DFT results

triclinic PtGeSe2Te2 in #2 by LDA (remark: doubtful: it includes the strain energy of another functional's geometry) -> mixing energy relative to PtSeTe and GeSeTe in the P21/m structure -23.15 meV atom⁻¹